Calculated properties

Task: estimate the v2-sregTM result for Hf10Ga6N (P-31m, #162) (+2.25% [11-20]/[1-100] shear strain).
Answer: electronic density of states near the Fermi level (within about 0.4 eV) 0.646 states/eV per atom

Q: What does HSE give for Mg4NiPtS8 (C2/m, #12) (+0.8% axial strain in the [100] direction) (remark: doubtful: the average over energy may be far from the value at the Fermi level itself, and can even change the other way)?
A: The electronic density of states near the Fermi level (within about 0.4 eV) is 0.149 states/eV per atom.

Task: estimate the vdW-DF-C09 result for CaHgGe (Pnma, #62).
Answer: electronic density of states near the Fermi level (within about 0.4 eV) 0.249 states/eV per atom

Q: What does HISS give for Cu4AlInS6 (Cm, #8) (-2% axial strain in the [001] direction)?
A: The electronic density of states near the Fermi level (within about 0.4 eV) is 0.380 states/eV per atom, the strain-induced change in total energy is 1.652 meV per atom and the uniaxial stress (tension positive) is -1.366 GPa.

Q: What does r²SCAN+D3(BJ) give for TaW3S5Se3 (Cm, #8) (biaxially strained by +1% in the (100) plane)?
A: The electronic density of states near the Fermi level (within about 0.4 eV) is 0.232 states/eV per atom, the strain-induced change in total energy is 3.035 meV per atom and the average in-plane normal stress (+ tensile, − compressive) is 2.607 GPa.

Q: What does HISS+SOC give for HfZr5N6 (P-62m, #189) (in the HfZr5O6 lattice)?
A: The electronic density of states near the Fermi level (within about 0.4 eV) is 0.242 states/eV per atom.

Task: estimate the optB88-vdW result for PtTiNb2S8 (P3m1, #156) (external pressure of 4.5 GPa).
Answer: electronic density of states near the Fermi level (within about 0.4 eV) 0.385 states/eV per atom

Task: estimate the r²SCAN+D3(BJ) result for 4H(b)-tantalum diselenide (-0.8% axial strain in the [11-20] direction).
Answer: electronic density of states near the Fermi level (within about 0.4 eV) 0.527 states/eV per atom, strain-induced change in total energy 0.716 meV per atom and uniaxial stress (tension positive) -1.220 GPa

Task: estimate the r²SCAN result for Y2ScZn6Al6 (Fmmm, #69).
Answer: electronic density of states near the Fermi level (within about 0.4 eV) 0.261 states/eV per atom, Hill shear modulus 57.51 GPa, Hill-averaged Young's modulus 142.2 GPa, Poisson's ratio from the Hill-averaged bulk and shear moduli 0.237, polycrystalline longitudinal elastic wave velocity v_l 5.871 km s⁻¹ and v_t (polycrystal) 3.448 km s⁻¹

Q: What does GGA-PBEsol give for Nb4Ag3Au5 (I4mm, #107)?
A: The electronic density of states near the Fermi level (within about 0.4 eV) is 0.480 states/eV per atom.

Task: estimate the r²SCAN result for Cs2NiH5 (P4/mmm, #123).
Answer: electronic density of states near the Fermi level (within about 0.4 eV) 0.099 states/eV per atom, Hill shear modulus 13.14 GPa, Hill-averaged Young's modulus 32.44 GPa, c11 44.33 GPa, c12 1.50 GPa and c13 12.81 GPa

Task: estimate the r²SCAN result for Ru4IrCu3Al8 (Amm2, #38).
Answer: electronic density of states near the Fermi level (within about 0.4 eV) 0.330 states/eV per atom

Q: What does r²SCAN+D3(BJ) give for HfZr2TaSe8 (P2/m, #10) (+1.6% axial strain in the [100] direction)?
A: The electronic density of states near the Fermi level (within about 0.4 eV) is 0.304 states/eV per atom, the strain-induced change in total energy is 2.254 meV per atom and the uniaxial stress (tension positive) is 1.871 GPa.

Task: estimate the GGA-PBEsol result for Sc4ZrS (C2/c, #15) (external pressure of 2 GPa).
Answer: electronic density of states near the Fermi level (within about 0.4 eV) 1.010 states/eV per atom

Q: What does vdW-DF give for TaPt4S7Se3 (P3m1, #156)?
A: The electronic density of states near the Fermi level (within about 0.4 eV) is 0.206 states/eV per atom.

Task: estimate the GGA-PBEsol result for Sr3Sc2ZrO9 (P-3m1, #164).
Answer: electronic density of states near the Fermi level (within about 0.4 eV) 0.729 states/eV per atom